Simulation summary

CrVAs2(010) surface (Pmc21), 6.2 Å film by r2SCAN → surface energy per unit area 2.27 J/m2
CdCl2 (R-3m), sheet, 2 layers by PBEsol+D3 → electron affinity (EA) 4.36 eV
ordered In0.5Ga0.5Se0.75Te0.25 (P3m1), substitutional bismuth on the tellurium site, 1 in 4 by HSE06 (remark: doubtful) → cell spin magnetic moment 0.001 μ_B, max. atomic spin moment m_s 0.003 μ_B
NbScS2Se2 (C2/m), 2D sheet, 1 layer by LDA (remark: doubtful: it includes the strain energy of another functional's geometry) → E_f -1.20 eV/atom
Ta3TiC3(11-20) surface (R3m), 4.6 Å film by LDA → near-Fermi-level density of states (DOS, window half-width ≈ 0.2 eV) 0.698 states/eV per atom
stishovite (SiO2) (P42/mnm), (110) surface, 12.0 Å film by PBE → surface energy per unit area 1.04 J/m2 [lab value: SiO2 (phase not stated): mean surface energy 0.2577 J/m² (powder, filler surface in air, sum of dispersion and polar components, gravimetric wetting measurement)]
CoMnLi2As2 (P-4m2) by PET-OMat-S (machine-learned potential) → E_f -0.50 eV/atom
zirconium germanate(100) surface (C2/m), 11.2 Å film by r2SCAN → ionization potential 7.04 eV
Nb3Au2 (I4/mmm), (001) surface, 7.6 Å film by PET-MAD-S 1.6 (machine-learned potential) → surface energy per unit area 1.51 J/m2
ordered Sn0.125Si0.875 (P-43m), neutral silicon-on-tin antisite defect, 32-atom cell by PBE → computed largest spacing between adjacent energy levels near the Fermi level 0.372 eV, computed energy gap between occupied and unoccupied states 0.372 eV
ordered Mg0.5Zn0.5O(11-20) surface (P3m1), 4.9 Å film by PBEsol → electron affinity (EA) 3.48 eV
CuSrBaO3(010) surface (Imm2), 4.0 Å film by PBEsol → surface energy per unit area 0.80 J/m2
stannite Cu2HgGeS4 (I-42m), In substituting for Hg, under +1.5% of biaxial strain in the (001) plane, 1 in 4 by optB88-vdW (remark: doubtful: it includes the strain energy of another functional's geometry) → ΔE_sub -0.35 eV
Li4CaMgSi2 (R3m) by PET-OMat-S (machine-learned potential) → elastic stiffness coefficient c44 19.17 GPa, VRH Poisson's ratio 0.225, aggregate compressional wave velocity V_P 6.020 km/s, polycrystalline shear wave velocity 3.584 km/s, θ_D^el 443.2 K
titanium orthosilicate (F-43m) by HSE06 → computed largest spacing between adjacent energy levels near the Fermi level 5.864 eV, computed energy gap between occupied and unoccupied states 5.864 eV
ordered W0.5Mo0.5Si2(010) surface (Cmmm), 11.7 Å film by MACE-MPA-0 (machine-learned potential) → surface energy per unit area 2.25 J/m2